Simulation summary

## As2Sb2Te3 (space group R-3m)
r2SCAN+rVV10 results
polycrystalline shear modulus in the Voigt-Reuss-Hill approximation: 26.48 GPa
VRH Young's modulus: 65.72 GPa
elastic modulus C11: 92.01 GPa
elastic modulus C12: 30.61 GPa
elastic modulus C13: 27.36 GPa
elastic modulus C33: 47.14 GPa

## TiMnAu6 (space group C2/m)
PET-OMat-S (machine-learned potential) results
polycrystalline shear modulus in the Voigt-Reuss-Hill approximation: 32.87 GPa
VRH Young's modulus: 90.93 GPa
polycrystalline Poisson's ratio ν (Hill average): 0.383
aggregate compressional wave velocity VP: 3.351 km/s
speed of sound (shear waves, polycrystal): 1.458 km/s
elastic Debye temperature θD: 189.7 K

## KLuO2 (space group P63/mmc), at 10 GPa
r²SCAN results
polycrystalline shear modulus in the Voigt-Reuss-Hill approximation: 73.41 GPa
VRH Young's modulus: 187.3 GPa
elastic modulus C11: 269.7 GPa
elastic modulus C12: 95.44 GPa
elastic modulus C13: 75.51 GPa

## CoPt6Sn (space group P4/mmm)
PET-OMat-S (machine-learned potential) results
polycrystalline shear modulus in the Voigt-Reuss-Hill approximation: 52.41 GPa
VRH Young's modulus: 144.7 GPa
elastic modulus C11: 256.1 GPa
elastic modulus C12: 176.7 GPa
elastic modulus C13: 174.4 GPa
elastic modulus C33: 246.5 GPa

## Na2SnMoN4 (space group I-4)
r²SCAN results
polycrystalline shear modulus in the Voigt-Reuss-Hill approximation: 34.55 GPa
VRH Young's modulus: 89.59 GPa
elastic modulus C11: 122.2 GPa
elastic modulus C12: 39.53 GPa
elastic modulus C13: 62.00 GPa

## Pd3Ag2Sb (space group Cmmm)
PET-OMat-S (machine-learned potential) results
polycrystalline shear modulus in the Voigt-Reuss-Hill approximation: 32.43 GPa
VRH Young's modulus: 89.01 GPa
polycrystalline Poisson's ratio ν (Hill average): 0.372
aggregate compressional wave velocity VP: 3.878 km/s
speed of sound (shear waves, polycrystal): 1.748 km/s
elastic Debye temperature θD: 227.7 K

## MgTaCo6 (space group P4/mmm)
SevenNet-0 (machine-learned potential) results
polycrystalline shear modulus in the Voigt-Reuss-Hill approximation: 56.33 GPa
VRH Young's modulus: 151.1 GPa
elastic modulus C11: 199.2 GPa
elastic modulus C12: 141.3 GPa
elastic modulus C13: 138.2 GPa
elastic modulus C33: 189.2 GPa

## full-Heusler TiFe2Si
r²SCAN results
polycrystalline shear modulus in the Voigt-Reuss-Hill approximation: 170.4 GPa
VRH Young's modulus: 417.2 GPa
elastic modulus C11: 491.5 GPa
elastic modulus C12: 132.4 GPa
elastic modulus C44: 164.5 GPa

## UAsS (space group P4/nmm)
r²SCAN results
remark: doubtful
polycrystalline shear modulus in the Voigt-Reuss-Hill approximation: 57.12 GPa
VRH Young's modulus: 140.9 GPa
elastic modulus C11: 162.2 GPa
elastic modulus C12: 76.35 GPa
elastic modulus C13: 42.24 GPa
elastic modulus C33: 152.6 GPa

## ordered CsCaP0.5As0.5 (space group P4mm), fixed Cs2Sr2PAs cell
GGA-PBEsol results
polycrystalline shear modulus in the Voigt-Reuss-Hill approximation: 9.18 GPa
VRH Young's modulus: 22.41 GPa
elastic modulus C11: 36.07 GPa
elastic modulus C12: -1.08 GPa
elastic modulus C13: 7.43 GPa

## NaLiZnS2 (space group Cm), fixed NaLiMnS2 cell
GGA-PBEsol results
polycrystalline shear modulus in the Voigt-Reuss-Hill approximation: 25.21 GPa
VRH Young's modulus: 62.91 GPa
polycrystalline Poisson's ratio ν (Hill average): 0.248
aggregate compressional wave velocity VP: 5.067 km/s
speed of sound (shear waves, polycrystal): 2.934 km/s
elastic Debye temperature θD: 369.4 K

## MnPt2PdCo2 (space group P4mm)
SevenNet-l3i5 (machine-learned potential) results
polycrystalline shear modulus in the Voigt-Reuss-Hill approximation: 66.56 GPa
VRH Young's modulus: 181.1 GPa
elastic modulus C11: 337.3 GPa
elastic modulus C12: 104.2 GPa
elastic modulus C13: 198.6 GPa
elastic modulus C33: 269.9 GPa